DFT results

At the r²SCAN+rVV10 on rescaled rev-vdW-DF2 geometries level, I substituting for one Al atom at a depth of 4.4 Å in Al/Ir-terminated IrAl(110) (remark: the same calculation in rev-vdW-DF2 missed its lab check on pure metals) shows an I-for-Al substitutional energy with μ(I) = E(HI, gas) − ½E(H2, gas) and μ(Al) = E(solid Al) per atom of 8.24 eV. At the scalar-relativistic r²SCAN level, the lithium–beryllium neutral-atom pair in isolation (lowest-energy electronic solution found) shows a HOMO energy at 0.25 Å of -6.66 eV, a HOMO energy at 0.3 Å of -6.38 eV, a HOMO energy at 0.35 Å of -6.22 eV, a HOMO energy at 0.4 Å of -6.12 eV, a HOMO energy at 0.45 Å of -6.02 eV and a HOMO energy at 0.5 Å of -5.94 eV. According to rev-vdW-DF2//r²SCAN+rVV10, the reaction MoO2Cl2 → MoO2Cl2* (between the inhibitors) at a full inhibitor layer of trimethoxy(propyl)silane (bound by Si(nPr)(OMe)3 → SiC5H13O2* + CH2O* + ½ H2; 2.0 per nm²) on clean Mo(110) surface (slab cell with a surface area of 1.54 nm²) (remark: not checked against measurements) has an energy of the adsorbed products relative to the separated reactants of -3.55 eV. According to r²SCAN+rVV10, the band of the twist of CH2 bonded to C and Si (mixed with the rock of CH3 bonded to C; the higher in wavenumber of 2 such; one mode per cell) at the reacting site after the step O-H* + Si(nPr)Cl3 → O-Si(nPr)Cl2* + HCl on α-cristobalite SiO2(101) surface with 4.9 single silanol groups per nm² (A_cell = 1.6 nm²) (remark: the product may have lower forms) has a relative contribution of the named vibration to the band of 37 %. At the r²SCAN level, Re at a substitutional site in α-tantalum (remark: the same calculation in PBEsol missed its lab check) shows an elastic dipole P, with Pij = P δij (positive for expansion of the host) of -5.3 eV. According to GGA-PBEsol, Au on Co's site in fluorite-type CoSi2 [Fm-3m] (remark: not checked against measurements) has an elastic dipole P, with Pij = P δij (positive for expansion of the host) of 14.2 eV. According to RPBE on rescaled rev-vdW-DF2 geometries, the Si-terminated NiSi2(111) surface with one Si atom at 1.4 Å depth replaced by Ni (remark: the same calculation in rev-vdW-DF2 missed its lab check on pure metals) has a ΔE_subst with ferromagnetic Ni(s) as source and Si(s) as sink of -0.08 eV and a segregation energy relative to the equivalent site 4.6 Å below the surface (negative if this site is favored) of 0.33 eV. According to r²SCAN, interstitially incorporated Sb in amorphous Si2N2O (mean of per-cell minimum-energy sites) (remark: not checked against measurements; a learned potential made the glass; the guest binds to a flaw of the glass in some cells; inside a band) has a (2+/3+) defect level above the top of the valence band of -0.05 eV.